| formula | space group | functional | mean atomic volume [Å³ per atom] |
|---|---|---|---|
| Pa2H2SeS2 | R-3m, #166 | r²SCAN+rVV10 | 19 |